Relaxed structures from a DFT study of Ge on Si's site at the Si core of the Frank partial of vacancy type in SiC (P63mc)

They can include metastable forms and reference structures, such as a clean host or a free molecule. Learned potentials proposed many of the starting structures, and made any amorphous part.

The defect in the dipole's cell (C360GeSi359), relaxed in r2SCAN:
720
Lattice="15.9459 -19.0004 0.0069 16.0182 19.0004 0.1043 0 0 12.3107" pbc="T T T"
C 14.197 -6.488 0.05
C 19.482 -6.548 0.073
Si 15.979 -5.914 0.062
Si 21.237 -5.867 0.075
C 16.029 -4.047 0.101
C 21.254 -4 0.095
C 10.71 -3.706 0.068
Si 17.795 -3.433 0.11
Si 12.549 -3.336 0.104
C 8.989 2.863 0.12
Si 21.249 3.992 0.147
C 10.689 5.603 0.117
Si 7.119 5.743 0.066
C 16.011 5.93 0.124
C 21.276 5.853 0.107
Si 12.458 6.374 0.12
Si 17.771 6.572 0.116
C 7.13 7.651 0.064
C 12.469 8.252 0.097
C 17.769 8.464 0.091
Si 10.661 8.68 0.087
Si 15.992 9.078 0.091
C 10.665 10.561 0.065
C 17.874 -1.561 0.151
C 12.693 -1.51 0.188
Si 10.981 -0.871 0.236
Si 16.134 -0.933 0.161
Si 21.36 -0.913 0.151
C 16.127 0.932 0.194
Si 14.391 1.551 0.209
Si 19.541 1.552 0.223
C 14.295 3.41 0.164
C 19.493 3.423 0.157
Si 10.734 3.744 0.155
Si 16.033 4.057 0.154
C 11.044 0.918 0.295
C 21.277 0.917 0.304
Si 9.223 1.023 0.399
Si 6.354 0.231 1.223
C 4.491 -0.357 1.344
C 25.257 0.461 1.345
C 7.998 -3.315 1.406
C 2.626 -2.901 1.443
Si 4.455 -2.305 1.417
Si 0.787 0.323 1.423
C 16.781 -16.754 1.468
C 18.617 -14.202 1.519
C 13.232 -14.038 1.499
Si 15.03 -13.49 1.512
Si 20.409 -13.524 1.547
C 15.041 -11.571 1.542
C 9.73 -11.097 1.518
Si 13.285 -10.822 1.536
C 7.944 -8.384 1.501
Si 11.513 -8.145 1.538
C 6.164 -5.672 1.476
Si 7.97 -5.222 1.462
Si 24.229 -1.104 1.539
C 30.89 -0.307 1.535
Si 27.184 0.531 1.477
C 6.348 2.284 1.479
Si 2.663 2.876 1.468
C 20.41 -11.598 1.574
Si 18.619 -11.009 1.561
C 18.663 -9.121 1.581
C 13.266 -8.929 1.555
C 23.928 -8.749 1.601
Ge 16.829 -8.458 1.575
Si 22.123 -8.308 1.596
C 16.845 -6.5 1.605
C 22.119 -6.439 1.61
C 11.52 -6.264 1.557
Si 18.618 -5.923 1.614
Si 13.34 -5.832 1.592
Si 23.867 -5.712 1.6
C 18.651 -4.054 1.643
C 13.399 -3.982 1.639
C 23.844 -3.892 1.598
Si 20.4 -3.4 1.642
Si 9.817 -3.01 1.61
Si 25.497 -2.977 1.592
C 29.109 -2.933 1.565
C 27.364 2.521 1.561
Si 29.186 3.026 1.574
Si 8.038 3.305 1.632
Si 23.878 3.802 1.577
C 8.03 5.216 1.618
C 23.933 5.648 1.588
Si 25.754 6.005 1.601
Si 9.778 6.095 1.647
Si 20.415 6.51 1.643
C 9.799 7.979 1.629
Si 7.984 8.371 1.606
C 15.124 8.423 1.635
C 20.418 8.393 1.622
Si 23.994 8.726 1.608
Si 13.33 8.94 1.632
Si 18.655 9.078 1.625
C 13.32 10.84 1.608
C 18.641 10.977 1.606
Si 11.511 11.297 1.602
Si 22.201 11.418 1.602
Si 16.858 11.634 1.604
C 11.496 13.213 1.589
C 16.84 13.556 1.582
Si 13.217 14.088 1.58
Si 18.638 14.174 1.575
Si 14.97 16.755 1.553
Si 15.182 -3.413 1.65
C 15.278 -1.55 1.699
C 20.493 -1.541 1.684
Si 13.551 -0.914 1.725
Si 18.733 -0.935 1.695
Si 16.96 1.563 1.733
C 11.68 3.32 1.706
C 16.897 3.44 1.697
C 22.093 3.361 1.69
Si 13.411 3.989 1.698
Si 18.642 4.057 1.692
C 13.372 5.84 1.664
C 18.641 5.933 1.659
Si 15.126 6.536 1.659
C 9.95 -1.179 1.804
C 13.569 0.927 1.758
C 18.697 0.929 1.752
Si 11.829 1.506 1.809
Si 22.168 1.515 1.883
C 8.764 -0.068 2.046
C 7.281 -0.558 2.611
Si 24.478 1.276 2.83
Si 7.179 -2.508 2.9
Si 3.564 0.305 2.916
C 14.039 -16.692 3.003
Si 15.872 -16.099 3.012
C 15.912 -14.174 3.047
Si 12.381 -13.297 3.043
Si 8.846 -7.847 3.04
C 8.832 -5.947 3.018
Si 5.312 -4.946 3.007
C 5.344 -3.002 2.967
C 1.716 -0.325 2.952
C 28.057 -0.27 3.039
C 3.585 2.236 2.998
Si 5.404 2.905 3.027
Si 17.712 -13.558 3.062
C 17.717 -11.638 3.093
C 12.383 -11.383 3.07
Si 15.936 -10.981 3.096
Si 21.268 -10.888 3.122
Si 10.636 -10.567 3.06
C 21.264 -8.999 3.134
C 10.598 -8.676 3.071
Si 14.166 -8.368 3.111
Si 19.488 -8.438 3.131
Si 24.8 -8.043 3.141
C 14.196 -6.488 3.129
C 19.482 -6.548 3.149
C 24.8 -6.171 3.139
Si 10.661 -5.57 3.095
Si 26.521 -5.269 3.134
C 10.71 -3.706 3.145
Si 22.992 -3.317 3.136
C 26.493 -3.338 3.128
Si 28.157 -2.333 3.099
C 23.156 -1.421 3.11
Si 29.958 0.355 3.071
C 24.698 3.094 3.094
Si 26.543 3.326 3.111
C 5.384 4.867 3.08
C 26.601 5.248 3.135
Si 7.118 5.743 3.144
Si 23.075 6.332 3.139
C 7.13 7.651 3.143
C 23.077 8.206 3.145
C 10.664 10.561 3.143
C 21.303 10.849 3.143
C 15.974 10.982 3.147
Si 14.174 11.552 3.142
Si 19.538 11.588 3.141
C 14.147 13.494 3.122
C 19.528 13.508 3.119
Si 15.928 14.188 3.117
C 15.901 16.117 3.095
Si 17.726 16.751 3.083
C 15.902 -9.098 3.163
Si 15.978 -5.915 3.153
Si 21.237 -5.867 3.152
C 16.029 -4.048 3.187
C 21.254 -4 3.173
Si 17.795 -3.433 3.189
Si 12.549 -3.336 3.182
C 17.874 -1.561 3.229
Si 16.134 -0.933 3.24
Si 21.36 -0.913 3.229
C 8.989 2.863 3.198
C 14.295 3.41 3.241
C 19.493 3.423 3.235
Si 10.734 3.744 3.233
Si 21.249 3.992 3.225
Si 16.033 4.057 3.232
C 10.689 5.603 3.195
C 16.011 5.93 3.202
C 21.276 5.853 3.184
Si 12.458 6.374 3.198
Si 17.771 6.572 3.194
C 12.469 8.252 3.175
C 17.768 8.464 3.169
Si 10.661 8.68 3.165
Si 21.321 8.958 3.156
Si 15.992 9.078 3.169
C 12.693 -1.51 3.265
Si 10.981 -0.871 3.314
C 16.127 0.932 3.272
Si 14.391 1.551 3.287
Si 19.541 1.552 3.301
C 11.044 0.918 3.373
C 21.277 0.917 3.383
Si 9.223 1.023 3.476
Si 6.354 0.231 4.301
C 4.491 -0.357 4.421
C 25.257 0.461 4.422
C 16.781 -16.754 4.545
Si 7.969 -5.222 4.539
C 7.998 -3.316 4.484
C 2.626 -2.901 4.521
Si 4.455 -2.305 4.494
Si 0.787 0.323 4.501
Si 2.663 2.876 4.546
C 18.617 -14.202 4.597
C 13.23 -14.04 4.577
Si 15.029 -13.493 4.592
Si 20.406 -13.52 4.625
C 15.036 -11.579 4.626
C 9.73 -11.097 4.595
Si 18.607 -10.997 4.639
Si 13.283 -10.824 4.616
C 13.254 -8.931 4.638
C 7.944 -8.384 4.578
Si 11.508 -8.146 4.619
C 11.519 -6.264 4.635
C 6.164 -5.672 4.553
C 29.109 -2.933 4.643
Si 24.229 -1.104 4.617
C 30.89 -0.307 4.613
Si 27.184 0.531 4.555
C 6.348 2.283 4.557
C 27.364 2.52 4.639
Si 14.97 16.755 4.631
C 20.402 -11.59 4.651
C 18.598 -9.096 4.658
C 23.929 -8.749 4.68
Si 16.826 -8.459 4.668
Si 22.124 -8.307 4.676
C 16.844 -6.567 4.681
C 22.119 -6.439 4.688
Si 18.61 -5.938 4.691
Si 13.339 -5.831 4.67
Si 23.866 -5.712 4.678
C 18.647 -4.064 4.72
C 13.398 -3.982 4.717
C 23.844 -3.892 4.676
Si 15.182 -3.412 4.73
Si 20.397 -3.405 4.72
Si 9.817 -3.01 4.688
Si 25.497 -2.977 4.67
Si 29.185 3.025 4.651
Si 8.038 3.306 4.71
Si 23.877 3.802 4.655
C 8.03 5.216 4.697
C 23.932 5.648 4.666
C 13.372 5.84 4.741
C 18.641 5.933 4.736
Si 25.754 6.005 4.678
Si 9.778 6.095 4.725
Si 15.126 6.536 4.737
Si 20.415 6.51 4.721
C 9.798 7.979 4.707
Si 7.984 8.372 4.684
C 15.124 8.423 4.713
C 20.418 8.393 4.699
Si 23.994 8.726 4.686
Si 13.33 8.94 4.709
Si 18.655 9.079 4.703
C 13.32 10.84 4.686
C 18.641 10.977 4.684
Si 11.511 11.297 4.68
Si 22.201 11.418 4.679
Si 16.858 11.634 4.681
C 11.496 13.213 4.667
C 16.84 13.556 4.66
Si 13.217 14.088 4.658
Si 18.638 14.174 4.653
C 15.278 -1.549 4.778
C 20.492 -1.544 4.762
Si 13.55 -0.914 4.803
Si 18.733 -0.936 4.773
C 13.569 0.928 4.835
C 18.697 0.929 4.83
Si 16.96 1.563 4.811
C 11.68 3.32 4.784
C 16.897 3.44 4.774
C 22.093 3.361 4.768
Si 13.411 3.989 4.775
Si 18.642 4.057 4.769
C 9.95 -1.179 4.882
Si 11.829 1.506 4.886
Si 22.168 1.515 4.96
C 8.764 -0.068 5.124
C 7.281 -0.558 5.689
Si 24.478 1.276 5.908
C 5.344 -3.002 6.044
Si 7.179 -2.509 5.978
C 1.716 -0.325 6.03
Si 3.564 0.305 5.994
C 14.039 -16.693 6.081
Si 15.872 -16.1 6.09
C 15.913 -14.176 6.125
Si 17.712 -13.558 6.139
Si 12.38 -13.298 6.121
C 12.38 -11.385 6.149
Si 10.635 -10.567 6.138
C 10.595 -8.676 6.15
Si 8.844 -7.847 6.118
C 8.832 -5.947 6.096
Si 5.312 -4.946 6.085
C 28.057 -0.27 6.116
Si 29.958 0.355 6.149
C 3.585 2.236 6.076
Si 5.403 2.906 6.104
C 17.716 -11.638 6.171
Si 15.94 -10.972 6.166
Si 21.265 -10.887 6.199
C 15.933 -9.076 6.194
C 21.253 -8.998 6.207
Si 14.175 -8.366 6.18
Si 19.474 -8.435 6.204
Si 24.801 -8.042 6.219
C 14.196 -6.488 6.206
C 19.481 -6.547 6.227
C 24.801 -6.171 6.216
Si 15.982 -5.929 6.224
Si 21.236 -5.867 6.23
Si 10.66 -5.57 6.173
Si 26.522 -5.269 6.212
C 10.709 -3.707 6.223
Si 22.991 -3.317 6.214
C 26.493 -3.339 6.206
Si 28.157 -2.334 6.177
C 23.156 -1.421 6.188
C 24.698 3.094 6.172
Si 26.543 3.325 6.188
C 5.383 4.869 6.157
C 26.6 5.248 6.213
Si 7.117 5.744 6.222
Si 23.074 6.332 6.216
C 7.127 7.652 6.22
C 23.076 8.206 6.223
C 17.769 8.464 6.247
Si 10.661 8.68 6.243
Si 21.321 8.958 6.233
Si 15.992 9.078 6.247
C 10.665 10.562 6.221
C 21.303 10.849 6.221
C 15.974 10.982 6.224
Si 14.175 11.552 6.22
Si 19.538 11.588 6.219
C 14.147 13.494 6.2
C 19.528 13.508 6.197
Si 15.928 14.188 6.195
C 15.902 16.117 6.173
Si 17.726 16.751 6.161
C 16.031 -4.058 6.261
C 21.253 -4 6.25
Si 17.795 -3.437 6.266
Si 12.549 -3.336 6.26
C 17.874 -1.564 6.306
C 12.692 -1.51 6.343
Si 16.134 -0.933 6.318
Si 21.359 -0.914 6.307
C 8.989 2.863 6.275
C 14.295 3.41 6.319
C 19.493 3.423 6.313
Si 10.734 3.744 6.31
Si 21.249 3.992 6.303
Si 16.033 4.057 6.31
C 10.689 5.603 6.272
C 16.011 5.93 6.28
C 21.276 5.853 6.262
Si 12.458 6.374 6.275
Si 17.771 6.572 6.271
C 12.469 8.252 6.253
Si 10.981 -0.871 6.392
C 16.127 0.932 6.35
Si 14.391 1.551 6.364
Si 19.541 1.552 6.379
C 11.044 0.918 6.451
C 21.277 0.916 6.46
Si 9.223 1.023 6.554
Si 6.354 0.231 7.378
C 4.491 -0.357 7.499
C 25.257 0.461 7.5
C 16.781 -16.755 7.623
C 6.164 -5.672 7.631
Si 7.969 -5.222 7.617
C 7.998 -3.316 7.561
C 2.626 -2.901 7.598
Si 4.455 -2.305 7.572
Si 0.787 0.323 7.579
Si 27.184 0.531 7.633
C 6.348 2.284 7.634
Si 2.663 2.876 7.623
C 18.617 -14.202 7.674
C 13.231 -14.039 7.654
Si 15.03 -13.491 7.667
Si 20.406 -13.52 7.703
C 15.039 -11.573 7.697
C 20.401 -11.59 7.729
C 9.728 -11.097 7.673
Si 18.607 -10.997 7.717
Si 13.284 -10.823 7.691
C 18.598 -9.097 7.736
C 13.262 -8.931 7.71
Si 16.829 -8.458 7.732
C 7.942 -8.384 7.656
Si 11.511 -8.146 7.694
C 11.519 -6.264 7.712
Si 13.339 -5.831 7.747
Si 25.497 -2.977 7.747
C 29.109 -2.934 7.721
Si 24.228 -1.104 7.694
C 30.89 -0.307 7.691
C 27.364 2.521 7.717
Si 29.186 3.025 7.729
Si 23.877 3.801 7.732
C 23.932 5.648 7.743
C 11.496 13.213 7.744
C 16.84 13.556 7.738
Si 13.217 14.088 7.736
Si 18.638 14.174 7.731
Si 14.97 16.755 7.708
C 23.925 -8.749 7.756
Si 22.119 -8.307 7.751
C 16.844 -6.567 7.759
C 22.118 -6.438 7.766
Si 18.61 -5.937 7.77
Si 23.866 -5.712 7.756
C 18.647 -4.064 7.798
C 13.398 -3.982 7.794
C 23.844 -3.892 7.753
Si 15.183 -3.417 7.806
Si 20.397 -3.405 7.798
Si 9.816 -3.01 7.765
C 20.492 -1.544 7.839
Si 18.733 -0.937 7.85
Si 8.038 3.306 7.788
C 22.093 3.36 7.846
Si 18.642 4.057 7.847
C 8.029 5.217 7.774
C 13.372 5.84 7.819
C 18.641 5.933 7.814
Si 25.753 6.005 7.756
Si 9.777 6.095 7.803
Si 15.126 6.536 7.814
Si 20.415 6.51 7.799
C 9.798 7.98 7.784
Si 7.982 8.372 7.761
C 15.124 8.423 7.79
C 20.418 8.393 7.777
Si 23.993 8.726 7.763
Si 13.33 8.94 7.787
Si 18.655 9.078 7.781
C 13.32 10.84 7.763
C 18.641 10.977 7.762
Si 11.512 11.297 7.757
Si 22.201 11.418 7.757
Si 16.858 11.634 7.759
C 15.278 -1.552 7.854
Si 13.551 -0.915 7.88
C 13.57 0.927 7.913
C 18.697 0.928 7.908
Si 16.96 1.564 7.888
C 11.68 3.32 7.861
C 16.897 3.44 7.852
Si 13.411 3.989 7.853
C 9.95 -1.179 7.96
Si 11.829 1.506 7.964
Si 22.168 1.515 8.038
C 8.764 -0.068 8.202
C 7.281 -0.558 8.766
Si 24.478 1.276 8.986
C 5.344 -3.002 9.122
Si 7.179 -2.508 9.055
C 1.716 -0.325 9.108
Si 3.564 0.305 9.071
C 14.039 -16.693 9.158
Si 15.872 -16.1 9.167
C 15.913 -14.176 9.2
Si 17.712 -13.558 9.217
Si 12.38 -13.298 9.198
C 17.716 -11.638 9.248
C 12.38 -11.385 9.224
Si 15.94 -10.972 9.24
Si 10.635 -10.567 9.214
C 10.595 -8.676 9.224
Si 8.844 -7.847 9.194
C 8.832 -5.947 9.174
Si 5.312 -4.946 9.162
C 28.057 -0.27 9.194
Si 29.958 0.355 9.227
C 3.585 2.236 9.153
Si 5.403 2.907 9.181
C 24.697 3.094 9.249
C 5.383 4.87 9.234
Si 17.726 16.751 9.239
Si 21.265 -10.886 9.277
C 15.933 -9.075 9.256
C 21.253 -8.998 9.284
Si 14.175 -8.366 9.254
Si 19.474 -8.435 9.282
Si 24.801 -8.042 9.295
C 14.196 -6.488 9.283
C 19.481 -6.547 9.305
C 24.801 -6.171 9.294
Si 15.982 -5.929 9.301
Si 21.236 -5.867 9.308
Si 10.661 -5.57 9.25
Si 26.521 -5.269 9.29
C 16.031 -4.058 9.338
C 21.253 -4 9.328
C 10.709 -3.706 9.3
Si 17.795 -3.437 9.344
Si 12.549 -3.335 9.337
Si 22.991 -3.317 9.291
C 26.493 -3.338 9.283
Si 28.157 -2.334 9.255
C 23.156 -1.421 9.266
Si 26.543 3.325 9.266
C 26.6 5.248 9.29
C 10.689 5.603 9.35
Si 7.117 5.744 9.299
C 21.276 5.853 9.34
Si 23.074 6.332 9.294
Si 17.771 6.572 9.349
C 7.127 7.652 9.298
C 23.076 8.206 9.301
C 12.469 8.252 9.33
C 17.769 8.464 9.324
Si 10.661 8.68 9.32
Si 21.321 8.958 9.311
Si 15.992 9.078 9.324
C 10.665 10.562 9.298
C 21.303 10.849 9.299
C 15.974 10.982 9.302
Si 14.175 11.552 9.298
Si 19.538 11.588 9.297
C 14.147 13.494 9.278
C 19.528 13.508 9.274
Si 15.928 14.188 9.273
C 15.902 16.117 9.25
C 17.874 -1.564 9.384
C 12.692 -1.51 9.42
Si 16.134 -0.933 9.394
Si 21.359 -0.914 9.384
C 16.127 0.932 9.427
Si 14.391 1.551 9.442
C 8.989 2.863 9.353
C 14.295 3.41 9.397
C 19.493 3.423 9.39
Si 10.734 3.744 9.388
Si 21.249 3.992 9.38
Si 16.033 4.057 9.387
C 16.011 5.93 9.357
Si 12.458 6.374 9.353
Si 10.981 -0.871 9.469
C 11.044 0.918 9.528
C 21.277 0.916 9.538
Si 19.541 1.552 9.456
Si 9.223 1.023 9.632
Si 6.354 0.231 10.455
C 7.998 -3.315 10.639
Si 4.455 -2.305 10.65
C 4.491 -0.357 10.577
C 25.257 0.461 10.578
C 16.781 -16.754 10.7
C 13.23 -14.04 10.732
Si 15.029 -13.494 10.742
C 7.944 -8.384 10.734
C 6.164 -5.672 10.709
Si 7.97 -5.222 10.695
C 2.626 -2.901 10.676
Si 0.787 0.323 10.656
Si 27.184 0.531 10.71
C 6.348 2.283 10.711
Si 2.663 2.876 10.701
C 18.617 -14.202 10.752
Si 20.406 -13.52 10.78
C 15.036 -11.58 10.768
C 20.402 -11.59 10.807
C 9.73 -11.097 10.751
Si 18.607 -10.997 10.794
Si 13.282 -10.824 10.766
C 18.598 -9.096 10.814
C 13.254 -8.931 10.781
C 23.929 -8.749 10.832
Si 16.826 -8.458 10.795
Si 22.124 -8.307 10.826
Si 11.508 -8.146 10.768
C 16.844 -6.568 10.838
C 22.119 -6.439 10.843
C 11.519 -6.264 10.789
Si 18.61 -5.937 10.848
Si 13.339 -5.831 10.824
Si 23.866 -5.712 10.833
C 23.845 -3.892 10.831
Si 9.817 -3.01 10.843
Si 25.498 -2.977 10.825
C 29.109 -2.933 10.798
Si 24.229 -1.104 10.772
C 30.89 -0.307 10.769
C 27.364 2.52 10.794
Si 29.185 3.025 10.807
Si 23.878 3.802 10.81
C 23.932 5.648 10.821
Si 25.754 6.005 10.834
Si 7.984 8.372 10.838
Si 23.994 8.726 10.841
C 13.32 10.84 10.841
C 18.641 10.977 10.839
Si 11.511 11.297 10.835
Si 22.201 11.418 10.835
Si 16.858 11.634 10.837
C 11.496 13.213 10.822
C 16.84 13.556 10.815
Si 13.217 14.088 10.813
Si 18.638 14.174 10.808
Si 14.97 16.755 10.786
C 18.647 -4.064 10.876
C 13.398 -3.981 10.871
Si 15.181 -3.412 10.88
Si 20.397 -3.405 10.875
C 15.278 -1.549 10.93
C 20.492 -1.544 10.917
Si 18.733 -0.936 10.927
Si 8.038 3.306 10.865
C 11.68 3.32 10.939
C 16.897 3.44 10.93
C 22.093 3.361 10.923
Si 13.411 3.989 10.931
Si 18.642 4.057 10.925
C 8.03 5.216 10.851
C 13.372 5.84 10.897
C 18.641 5.933 10.892
Si 9.778 6.095 10.88
Si 15.126 6.536 10.892
Si 20.415 6.51 10.876
C 9.799 7.979 10.861
C 15.124 8.423 10.868
C 20.418 8.393 10.855
Si 13.33 8.94 10.865
Si 18.655 9.079 10.859
C 9.95 -1.179 11.037
Si 13.55 -0.914 10.957
C 13.569 0.928 10.991
C 18.697 0.929 10.985
Si 11.829 1.506 11.042
Si 16.96 1.563 10.966
Si 22.168 1.516 11.115
C 8.764 -0.068 11.279
C 7.281 -0.558 11.844
Si 7.179 -2.508 12.133
Si 3.564 0.305 12.149
Si 24.478 1.276 12.063
C 14.039 -16.693 12.236
Si 15.872 -16.099 12.245
Si 5.312 -4.946 12.24
C 5.344 -3.002 12.2
C 1.716 -0.325 12.185
C 3.585 2.236 12.231
C 15.912 -14.174 12.278
Si 17.712 -13.558 12.294
Si 12.381 -13.297 12.276
C 17.716 -11.638 12.326
C 12.383 -11.383 12.302
Si 15.935 -10.982 12.31
Si 10.636 -10.567 12.293
C 15.901 -9.098 12.285
C 10.599 -8.675 12.303
Si 14.166 -8.368 12.323
Si 8.846 -7.847 12.273
C 8.832 -5.947 12.251
Si 10.661 -5.57 12.328
Si 28.157 -2.334 12.332
C 23.156 -1.421 12.343
C 28.057 -0.27 12.272
Si 29.958 0.355 12.304
Si 5.404 2.906 12.258
C 24.698 3.094 12.327
Si 26.543 3.326 12.344
C 5.384 4.867 12.311
C 15.902 16.117 12.328
Si 17.726 16.751 12.316
Si 21.268 -10.889 12.354
C 21.264 -8.999 12.358
Si 19.489 -8.437 12.355
Si 24.8 -8.043 12.373
C 24.801 -6.171 12.371
Si 26.521 -5.269 12.367
Si 22.992 -3.317 12.369
C 26.493 -3.339 12.361
C 26.601 5.248 12.368
Si 23.075 6.332 12.372
C 23.077 8.206 12.378
Si 21.321 8.958 12.389
C 21.303 10.849 12.376
C 15.974 10.982 12.38
Si 14.174 11.552 12.375
Si 19.538 11.588 12.374
C 14.147 13.494 12.355
C 19.528 13.508 12.352
Si 15.928 14.188 12.35
